Simulation summary

According to DFT-PBEsol, sulfur at a substitutional site complexed with hydrogen at an interstitial site in Ge (germanium) (trigonal C_3v center with net charge +1, cell parameters taken from experiment) (remark: the cell may be too small) has a bond length r(H–Ge) at the defect centre (64-site cell, one-point Brillouin-zone sampling) of 1.544 Å and a bond length r(S–H) at the defect centre (64-site cell, one-point Brillouin-zone sampling) of 2.138 Å.

At the RPBE//r2SCAN+rVV10 level, the ligand transfer F* + SiI(CH3)3 → I* + SiF(CH3)3, which hands I to a top Zn atom (originally bonded to 4 F and 1 O) on fluorinated w-ZnO(10-10) (11.9 F/nm²) (in-plane supercell area: 1.34 nm2) (remark: not checked against measurements; the surface is metastable, as it has a lower form) shows a binding energy of the reactant on the surface before reaction (negative if bound) of 0.78 eV, a ΔE_rxn (separated reactants → separated products) of -1.06 eV, an energy of the adsorbed product state with respect to the separated reactants of -0.71 eV and a desorption energy of the volatile product of -0.34 eV.

At the rev-vdW-DF2 level, the reaction Al(C2H5)3I* → Al(C2H5)3* + I* on Al/Cu-terminated η2-CuAl(001) (axes b < c < a) (remark: this method missed its lab check; only an estimate, as no saddle converged) shows an activation energy (E_a) relative to the adsorbed reactant state of 0.52 eV.

According to rev-vdW-DF2, the band of the C-O stretch of O bonded to C and two W (one mode per cell) at the reacting site after the step Ru(dmbd)(CO)3 → Ru(dmbd)(CO)2* + CO* (dmbd = 2,3-dimethylbutadiene) on clean (110) surface of tungsten (slab model with a cell area of 1.1 nm²) (remark: the product may have lower forms) has a mean bond distance of the stretching bonds of 1.377 Å.

At the r2SCAN+rVV10 level, a Ga dangling bond back-bonded to three As atoms near the Al2O3/In0.5Ga0.5As(110) interface (1.2 Å into the In0.5Ga0.5As from interface 1, the upper (110) face of In0.5Ga0.5As against Al2O3, total charge 0, reaction: Ga-H + H2O → Ga-OH + H2) (remark: one path at one site in one model; not checked against measurements) shows an initial-state energy relative to the isolated neutral passivated site and gas-phase H2O of -0.78 eV and an E_TS − [E(neutral passivated site) + E(H2O, gas)] of 0.04 eV.

At the DFT-r2SCAN level, tin hopping between interstitial positions in quartz-type germanium(IV) oxide (path: the lowest for long-range travel along one line, charge +4) (remark: depends on the cell's size; not checked against measurements) shows an activation energy for migration of 0.94 eV.

At the B3LYP-D4/C-PCM level, HF2⁻-mediated Ge–Si bond scission in the SiGe model cluster Ge(OH)F2-SiH3 in water (3 additional explicit water molecules, 1 M etchant, associative mechanism) (remark: this method missed its lab check; ωB97M-V's barriers for Ge and SiGe are far above those from measured etch rates) shows a free energy rise between the two structures that determine the ωB97M-V barrier (25 °C) of 164.2 kJ/mol.

According to r2SCAN on HSE06 geometries, La on Hf's site next to interstitial H in HfO2 [Pca21] (charge -1, spin 1/2, about C1 symmetry, nucleus: O with 2 Hf at 2.00 to 2.03 Å and 1 La at 2.40 Å, 2.47 Å from the atom with the most spin) (remark: this charge is never the stable one; the electron may be partly the host's own) has an e²qQ/h for ¹⁷O of 0.92 MHz and an atomic spin population (Voronoi partitioning) of 0.036 electrons.

According to r2SCAN+rVV10, V_O defect in the interface region of a-Al2O3 on a-SiO2 (6.1 Å into the amorphous SiO2 from interface 1, total charge 0, reaction: among the atoms of Si-Si + HF, a step that breaks F-H and forms Si-H and Si-F) (remark: one path at one site in one model; may include a change elsewhere in the stack; the reactants have a lower arrangement; not checked against measurements) has an energy change from the isolated neutral site and gaseous HF to the initial state of -0.37 eV.

According to DD-RSH-CAM, a lithium dopant on an arsenic site in As2Se3 (diarsenic triselenide) [C2/m, monoclinic] (Wyckoff position 4i, 6-fold coordinated by Se, average bond length 2.68 Å) (remark: this method missed its lab check) has an E(0/2-) - E_VBM of 0.11 eV and an E_CBM - E(0/2-) of 0.83 eV.

According to ωB97M-V//ωB97X-D3(BJ), the gas-phase dissociation NbPhF4⁻ → NbPhF3⁻ + F (remark: not checked against measurements; a ground state's spin is unsure) has a 0 K dissociation energy of 5.92 eV.

At the DFT-r2SCAN level, Zr segregated at the Σ7 (321)[-111] symmetric tilt grain boundary in fcc Rh (solute on the Rh site 1.4 Å away from the interface plane, boundary area of 0.81 nm² per solute atom) (remark: this method missed its lab check) shows a solute binding energy relative to a substitutional site in bulk Rh, negative if bound of -0.09 eV.

At the PBEsol on HSE06 geometries level, an aluminum dopant on a zirconium site complexed with a nitrogen dopant on an oxygen site in ordered Hf0.5Zr0.5O2 [Pc, monoclinic] (polar orthorhombic phase, Hf and Zr in alternate (001) planes, charge +1, spin 1/2, on the O site with 1 Hf and 2 Zr at a mean 2.11 Å, about C1 symmetry, nucleus: O with 1 N at 1.41 Å, 1 Zr at 2.16 Å and 1 Hf at 2.26 Å, 1.41 Å from the atom with the most spin) shows a ¹⁷O Fermi contact term of -2.28 MHz, an A_dip(¹⁷O) (A∥ = A_iso + 2A_dip) of -20.0 MHz, an e²qQ/h for ¹⁷O of -10.9 MHz and an atomic spin population (Voronoi partitioning) of 0.113 electrons.

At the r2SCAN+rVV10 level, the reaction Hf(HCOO)3* + F* → Hf vacancy + HfF(HCOO)3(g) at a top Hf atom (originally bonded to 6 F) on amorphous-state HfOF2 (in-plane supercell area: 1.39 nm2) (remark: not checked against measurements; one site of one small amorphous model) shows a desorption energy (E_des) of the etch product of 4.19 eV.

According to HSE06 on r2SCAN geometries, an In atom (bonded to 6 O; to 7 O without the defect; 2.60 Å from the defect) at an O vacancy holding two H (charge +2; as one H on metal and a hydroxyl; the missing O was bonded to 3 In and 1 Zn; nearest metals In at 2.1 Å, In at 2.3 Å, Zn at 2.3 Å, In at 2.6 Å and Ga at 3.3 Å) in amorphous multicomponent oxide with In, Ga and Zn cations in a mole ratio of 4:1:1 (remark: such values missed their lab check, which had only other elements; a learned potential made the glass) has a QCC C_Q for In-115 of -240 MHz.

According to r2SCAN+rVV10, the etch step F2(g) → F (on a further Si) + F (on the site's own Si), with the surface's Si-Si (the named bond) and Si-Si parted, and Si-H formed (the first reaction of F2 near the Si-Si back bond of (*Si)2SiF2; once the site has reacted with 1 HF) on Si(111) with every top Si atom bearing a single H (in-plane supercell area: 1.15 nm2) (remark: this method missed its lab check on barriers; another bond may react more easily; no saddle was found) has a barrier height measured from the initial state of the reaction path of 0.00 eV.

At the PBE0-D3(BJ)/SMD//B3LYP-D4 level, the aqueous cleavage of the Si-Cl bond of Si(SiH3)3-Cl (a cluster model of silicon after a halogen's etch) by water (helped by F⁻) (with 3 extra water molecules treated explicitly, 1 mol L⁻¹ etchant, direct pathway involving no adduct) (remark: this method missed its lab check; another of the molecules may react from a side branch more easily; rough, as its top isn't a saddle) shows a Gibbs free energy barrier at 25 °C (largest rise from the reactants or any preceding minimum) of 42.7 kJ/mol and a per-bond log10 TST rate (rate in s⁻¹) for 1 M etchant at T = 25 °C of 5.3.

According to HISS, H_i defect in amorphous In-Si oxide, cation ratio In:Si = 14:1 (sample-averaged, E_F = CBM, ½H2 reference) (remark: a learned potential made the glass; the activation energy is too high, to judge by measurements on In-Ga-Zn oxides) has a ΔE_f(min) + ΔE_m(long-range) for charge state +1 of 0.14 eV.

According to RPBE//rev-vdW-DF2, the reaction RuCl2(CO)3* → RuCl2(CO)2* + CO* on Ru(0001) precovered with 7.9 CO per nm² (1.02 nm² cell) has an E_a,app (from the gas-phase reactant) of 2.10 eV and a change in transition-state energy from the clean surface, with both energies relative to the gas of 4.60 eV.

At the HSE06 (partly with r2SCAN force constants) + T-matrix and Boltzmann transport level, a lanthanum dopant on a gallium site in corundum-type gallium sesquioxide (isotropic average, charge-neutral defect, La displaced from the lattice site after relaxation) (remark: the same calculation in r2SCAN missed its lab check; the change in the bonds probably reaches beyond the atoms calculated) shows a n_defect for a 10% reduction in κ_L at 300 K of 4.4e+19 cm^-3.

According to DFT-r2SCAN, an O atom (neighbours Ga at 1.84 Å (which has 4 O), Zn at 1.86 Å (4 O), Zn at 1.94 Å (4 O); 2.43 Å from the defect) at an O vacancy with one H 2.1 Å away (charge -1; as H on metal; the missing O was bonded to 1 Ga and 3 Zn; the metals nearest to the vacant site are Ga at 1.7 Å, Zn at 1.8 Å, Zn at 2.0 Å, Zn at 2.6 Å and Zn at 2.7 Å) in amorphous InGaZnO4 (cooled at 270 K/ps) (remark: such values missed their lab check; a learned potential made the glass; it may ionize in a larger cell; metals trap two of the electrons, and in HSE06 such forms are almost never as stable as charge +1; includes a lasting rearrangement of the glass) has a ¹⁷O quadrupole coupling constant (C_Q) of 5.04 MHz and an electric field gradient asymmetry parameter of 0.46.

At the r2SCAN+rVV10 + transition-state theory with a kT/h prefactor level, a Si dangling bond backed by three C near the nitrided SiO2/4H-SiC interface on the polar faces (0.7 Å into the 4H-SiC from interface 1, the Si face, (0001), of 4H-SiC against nitrided SiO2, total charge 0, reaction: Si-H + HCl → Si-Cl + H2) (remark: one path at one site in one model; not checked against measurements) shows a decadic logarithm of the forward rate constant in 1/s, corrected for zero-point energy, at 125 °C of 0.3 and a decadic logarithm of the forward rate constant in 1/s, corrected for zero-point energy, at 400 °C of 5.7.

According to PBEsol on r2SCAN geometries, a manganese dopant on a nitrogen site in Nb2N (niobium subnitride) [P-31m, trigonal] (lowest of the nonequivalent sites, elemental-reference or zero-vacancy-energy bounds for the rich limits, equilibrium with other compounds disregarded) (remark: not checked against measurements) has a defect formation energy of dissolved Mn, Nb-rich chemical potentials, bulk Mn reference of 3.37 eV and a defect formation energy of dissolved Mn, N-rich chemical potentials, bulk Mn reference of 6.59 eV.

According to LAK on r2SCAN geometries, an O atom (bonded to 2 Ga and 1 Zn; 3.99 Å from the defect) at interstitial H (charge -1; as H on metal; nearest metals Zn at 1.6 Å, Zn at 1.6 Å, Ga at 2.7 Å, Ga at 3.0 Å and Ga at 3.4 Å) in amorphous Ga-Zn oxide (Ga:Zn = 1:1) (remark: such values missed their lab check; a learned potential made the glass; usually not the lowest form at this charge; includes a lasting rearrangement of the glass) has a ¹⁷O quadrupole coupling constant (C_Q) of 4.72 MHz.